Formula & Space group & Case & experiment & Method & Remark & Result \\
\hline
TaNbCr4 & P63mc & - & - & optB88-vdW & doubtful: it includes the strain energy of another functional's geometry & heat of formation -0.04 eV/atom \\
WRuN$_2$ & P3m1 & neutral C at an interstitial site, 32 atoms per supercell & - & PBE & - & largest host-atom relaxation distance 0.524 Å \\
rock-salt LiH & - & - & formation enthalpy = -90.5 kJ/mol (rock-salt, 298 K) & r2SCAN & - & heat of formation -0.47 eV/atom \\
NbTaTi$_2$Si$_4$ & Pmmm & Al-for-Si substitution (site 2 of 2), 1 of 16 replaced & - & r2SCAN & - & electronic DOS in a window of about ±0.4 eV centered on the Fermi energy 0.467 states/eV per atom \\
InGaAl2Sb4 & P1 & Cd substituting for In, 1 in 4 & - & PBEsol & - & substitution energy E$_{sub}$ 0.46 eV \\
KCl & - & (110) film, about 8 Å thick, with Na for the outermost K & - & PBE & - & VBM depth below vacuum 6.05 eV \\
NbCu$_2$ & Fd$\bar{3}$m & neutral Cu vacancy defect, 24-atom cell, Cu-rich growth conditions & - & PBEsol & - & ΔE$_f$ 1.45 eV \\
Al$_3$PAs$_2$ & I$\bar{4}$m2 & (100) surface, 7.9 Å thick & - & HSE06 & - & conduction band minimum below the vacuum level 4.08 eV \\
MoGeSi & I4mm & - & - & PBE & - & heat of formation -0.29 eV/atom \\
rock-salt InP & Fm$\bar{3}$m & Si-for-P substitution, 1 of 16 replaced & - & RPBE & doubtful: it includes the strain energy of another functional's geometry & substitution energy E$_{sub}$ 0.96 eV \\
In$_2$Al$_2$N$_3$As & Cm & - & - & PBEsol & - & unit-cell edge length a 11.29 Å; length of lattice vector b 3.520 Å; c 6.218 Å; crystal density 5.440 g/cm³; average nearest-neighbor distance 2.027 Å; lattice parameter β (conventional cell) 98.14 ° \\
Pt$_2$GeSi & Pmc2$_1$ & - & - & WC & doubtful: it includes the strain energy of another functional's geometry & heat of formation -0.59 eV/atom \\
ScInO$_3$ & R3c & - & - & PBE & - & C$_{33}$ 221.1 GPa; C$_{44}$ 67.48 GPa; ν (Hill average) 0.315; polycrystalline longitudinal elastic wave velocity v$_l$ 6.797 km/s; shear sound speed (polycrystalline) 3.531 km/s; Debye temperature Θ$_D$ from the average sound velocity 505.2 K \\
WMoS2Se2 & Pm & sheet, 1 layer & - & PBE+D3(BJ) & - & heat of formation -0.71 eV/atom \\
Ga$_3$Al$_2$AsSb$_4$ & Cm & - & - & PBEsol & - & B$_0$ 56 GPa \\
NbW$_3$Se$_2$S$_2$Te$_4$ & Pm & - & - & LDA & doubtful: the average over energy may be far from the value at the Fermi level itself, and can even change the other way & electronic DOS in a window of about ±0.4 eV centered on the Fermi energy 0.312 states/eV per atom \\